| formula | space group | case | functional | remark | theoretical VBM–CBM gap [eV] |
|---|---|---|---|---|---|
| HfTiSe4 | C2, monoclinic | - | HSEsol | doubtful: the cells may differ in a second way, such as a distortion that only some of them made, so their differences needn't come from the stated change | 0.53 |
| Ca2Sc2O5 | P4/mmm, tetragonal | - | DFT-HSE06 | - | 3.83 |
| Y3Sc2SiTe5 | C2/m, monoclinic | +0.8% biaxial strain parallel to (010) | HSEsol+SOC | - | 0.00 |
| sodium hydrogen selenide | Cc, monoclinic | - | DFT-r2SCAN | doubtful: it relaxed to a cell whose proportions differ from the given one's by over 8% | 3.15 |
| indium antimonate | Cmmm, orthorhombic | in the BiSbO4 lattice | DFT-HSE06 | - | 1.02 |
| BaPdC2O6 | R-3m | - | DFT-HSE06 | - | 0.00 |
| C6H14N2 | P21/c | +2.25% biaxial strain in the (001) plane, other dimensions held | DD-PBE0 | - | 7.87 |
| C4N4O4Si | P2_1/c, monoclinic | - | HSE06+D3(BJ) | - | 7.32 |
| SbRhF6 | R-3, rhombohedral | - | DFT-r2SCAN | doubtful: it relaxed to a cell whose proportions differ from the given one's by over 8% | 1.73 |
| Cr2Ga2SeS5 | Cm, monoclinic | spin-restricted | DFT (LDA) | - | 0.00 |
| Y5OSe4 | I4/m, tetragonal | - | TASK | - | 0.00 |
| ReFe | Pmma, orthorhombic | - | DFT-HSE06 | - | 0.00 |
| Zr3GeO8 | I-42m | at 3 GPa | HSE12 | - | 6.30 |
| Ta2SnS4Te2 | P3m1, trigonal | - | r²SCAN+D3(BJ) | - | 0.00 |
| Cs2SeS2 | Cmc2_1, orthorhombic | uniaxial strain ε = -3% along [001] | M06-2X | - | 4.44 |
| TiPt4S4Se6 | P3m1 | +2.25% shear strain between [1-100] and [0001] | r²SCAN+D3(BJ) | - | 0.00 |